Ga$_{4}$Pt$_{3}$NiCa$_{2}$ in P$\bar{4}$m2 by DFT (r2SCAN) → energy of formation -0.84 eV per atom
MoSn$_{2}$NaF$_{8}$ in P$\bar{1}$ by r2SCAN+U → energy of formation -2.62 eV per atom
RhCuSr$_{2}$O$_{5}$ in Cmc2$_{1}$ by r2SCAN+U → energy of formation -1.89 eV per atom
PdNbZr in P4/nmm by DFT (r2SCAN) → energy of formation -0.42 eV per atom
K3Bi2ScSe6 in C2/m by r2SCAN+rVV10 → energy of formation -1.25 eV per atom
Hg$_{5}$AgO$_{6}$ in P$\bar{1}$ by r2SCAN+rVV10 → energy of formation -0.36 eV per atom
ScY$_{3}$ in P$\bar{6}$m2 by DFT (r2SCAN) → energy of formation 0.04 eV per atom
VPuCsSe$_{4}$ in P2$_{1}$/m by r2SCAN+rVV10 → energy of formation -1.39 eV per atom
ZnPtMg in Amm2 by DFT (r2SCAN) → energy of formation -0.63 eV per atom
Fe5Pt4Au in P4/mmm by DFT (r2SCAN) → energy of formation -0.25 eV per atom
YbPtGe2 in Immm by DFT (r2SCAN) → energy of formation -0.85 eV per atom
Li2PmTbTe4 in P2/m by r2SCAN+rVV10 → energy of formation -1.53 eV per atom
Ag$_{2}$PdCa$_{6}$ in Immm by DFT (r2SCAN) → energy of formation -0.25 eV per atom
CoBr$_{2}$·6H$_{2}$O in C2/m by r2SCAN+U+rVV10 → energy of formation -1.05 eV per atom [expt.: formation enthalpy = -2020 kJ/mol for CoBr2(H2O)6 (298 K)]
TiCr$_{2}$K$_{2}$Te$_{6}$ in C2/m by r2SCAN+rVV10 → energy of formation -0.80 eV per atom
Pt$_{2}$CoGe$_{4}$ in C2/m by DFT (r2SCAN) → energy of formation -0.27 eV per atom
AuRbSe$_{3}$ in C2/c by r2SCAN+rVV10 → energy of formation -0.52 eV per atom
C$_{16}$H$_{12}$CoO$_{6}$ in P2$_{1}$/c by r2SCAN+rVV10 → energy of formation -0.33 eV per atom
Ba5In4Te4Se7 in Imm2 by r2SCAN+rVV10 → energy of formation -1.51 eV per atom
Nb$_{4}$Ti$_{2}$C$_{3}$S$_{3}$ in C2/c by DFT (r2SCAN) → energy of formation -1.13 eV per atom
LaAcRh4 in F-43m by DFT (r2SCAN) → energy of formation -0.66 eV per atom
W$_{3}$UCs$_{2}$O$_{12}$ in P2/m by r2SCAN+U → energy of formation -2.53 eV per atom
Ni$_{2}$SrBa$_{3}$ in C2/m by r2SCAN+rVV10 → energy of formation 0.03 eV per atom
K$_{2}$Al$_{2}$O$_{7}$H$_{6}$ in Aea2 by DFT (r2SCAN) → energy of formation -1.91 eV per atom
Sr3Cu2Cd2As4 in P-3m1 by DFT (r2SCAN) → energy of formation -0.86 eV per atom
Pu$_{4}$UO$_{10}$ in I4/m by DFT (r2SCAN) → energy of formation -3.62 eV per atom
Al$_{2}$Zn$_{2}$La in I4/mmm by DFT (r2SCAN) → energy of formation -0.51 eV per atom
Ti$_{3}$ZnSr$_{4}$O$_{12}$ in Im$\bar{3}$m by DFT (r2SCAN) → energy of formation -2.99 eV per atom
Mg3Ir4Ga4 in Immm by DFT (r2SCAN) → energy of formation -0.44 eV per atom
Sc$_{2}$CeCs$_{3}$Te$_{6}$ in C2/m by r2SCAN+rVV10 → energy of formation -1.53 eV per atom
La6SnBi5 in C2/m by r2SCAN+rVV10 → energy of formation -1.20 eV per atom
Ce$_{2}$Li$_{2}$O$_{2}$TeSe in P4mm by DFT (r2SCAN) → energy of formation -2.53 eV per atom